formula  symmetry  system  functional  remark  result
corundum-type In<sub>2</sub>O<sub>3</sub>  -  (0001)-oriented surface, film 9.7 angstroms in thickness  WC  doubtful: it includes the strain energy of another functional's geometry  E<sub>surf</sub> 1.18 J m⁻²
B2 ScAl  Pm-3m, #221  (110)-oriented surface, film 7.1 angstroms in thickness  DFT (PBEsol)  -  E<sub>vac</sub> − E<sub>F</sub> 4.00 eV